Calculated properties

CuAu-I ordered In0.5Ga0.5As, Ir-on-Ga substitution (Ir_Ga), an ordered alloy, in its lowest form at each charge | DD-r2SCAN (remark: not checked against measurements) | trap level E_t − E_v (+1/+2): 0.14 eV | pressure derivative of the (+2/+1) level position above the valence-band maximum: -18 meV/GPa | pressure coefficient of E_C − ε(+2/+1): 118 meV/GPa
ZrSiO4 (I41/amd), complex formed by an Al-on-Si substitution and a F-on-O substitution (Al_Si–F_O), in its lowest form at each charge | HSE06 (remark: not checked against measurements) | trap level E_t − E_v (0/+1): 0.21 eV | pressure derivative of the (+1/0) level position above the valence-band maximum: -5 meV/GPa | pressure coefficient of E_C − ε(+1/0): 33 meV/GPa
zincite (ZnO), Sb-on-Zn substitution (Sb_Zn), net spin 0 μB at charge +3 and 1 μB at charge +2, in a metastable form at charge +3 | HISS (remark: one charge is never the lowest (negative U); this method missed its lab check) | trap level E_t − E_v (+2/+3): 1.93 eV | trap depth E_c − E_t (+2/+3): 1.53 eV
zinc-blende GaAs (F-43m), Rh on Ga's site, net spin 1 μB at charge +1 and 2 μB at charge 0 | DD-r2SCAN (remark: the spin is unsure) | trap level E_t − E_v (0/+1): 0.41 eV | trap depth E_c − E_t (0/+1): 0.94 eV
alpha-Al2O3 (R-3c), La on Al's site next to La on Al's site, in its lowest form at each charge | DD-r2SCAN (remark: not checked against measurements) | trap level E_t − E_v (-1/0): 9.32 eV | pressure derivative of the (0/-1) level position above the valence-band maximum: 21 meV/GPa | pressure coefficient of E_C − ε(0/-1): 29 meV/GPa
baddeleyite-type HfO2, complex formed by a C-on-O substitution and a Sn-on-Hf substitution (C_O–Sn_Hf), in its lowest form at each charge | DD-r2SCAN (remark: not checked against measurements) | trap level E_t − E_v (+2/+4): 2.90 eV | pressure derivative of the (+4/+2) level position above the valence-band maximum: -17 meV/GPa | pressure coefficient of E_C − ε(+4/+2): 25 meV/GPa
tetragonal TiSrO3, Au-on-Ti substitution (Au_Ti), net spin 1 μB at charge 0 and 0 μB at charge -1 | HSE06 (remark: one charge is never the lowest (negative U); depends on the cell's size; may include a distortion of the host itself) | trap level E_t − E_v (-1/0): 1.78 eV | trap depth E_c − E_t (-1/0): 1.58 eV
ordered Mg0.5Zn0.5O (Pmc21), Ag in an interstitial position (Ag_i), an ordered alloy | G₀W₀@r2SCAN + r2SCAN relaxation energies (remark: a lower state may be missing; less sure for a partly filled d or f shell; an unsure finite-size correction; the host's gap may be too narrow; not converged with the cell's size; not checked against measurements) | trap level E_t − E_v (+1/+2): 0.19 eV
wurtzite AlN (P63mc), Be on Al's site next to a vacancy of N, in its lowest form at each charge | DD-r2SCAN (remark: not checked against measurements) | trap level E_t − E_v (0/+1): 2.24 eV | pressure derivative of the (+1/0) level position above the valence-band maximum: -23 meV/GPa | pressure coefficient of E_C − ε(+1/0): 67 meV/GPa
wurtzite GaN (P63mc), complex formed by a Fe-on-Ga substitution and a missing Ga atom (Fe_Ga–v_Ga), net spin 6 μB at charge -2 and 5 μB at charge -3, in a metastable form at charge -3 | DD-r2SCAN (remark: the spin is unsure) | trap level E_t − E_v (-3/-2): 2.50 eV | trap depth E_c − E_t (-3/-2): 1.19 eV
orthorhombic YF3, H-on-F substitution (H_F), on the 8d site with 3 Y + 8 F neighbours at a mean 2.55 Å | G₀W₀@r2SCAN + r2SCAN relaxation energies (remark: an unsure finite-size correction; the carriers may be the host's own; a charge may not be stable; the host's gap may be too narrow; not converged with the cell's size; not checked against measurements) | trap level E_t − E_v (-3/-2): 11.15 eV | trap level E_t − E_v (-4/-3): 11.23 eV
diamond cubic Si, complex formed by a substitutional C dopant and Co in an interstitial position (C_Si–Co_i), in its lowest form at each charge | HSE06 (remark: the pair may not be bound) | trap level E_t − E_v (0/+1): 0.53 eV | pressure derivative of the (+1/0) level position above the valence-band maximum: -28 meV/GPa | pressure coefficient of E_C − ε(+1/0): 11 meV/GPa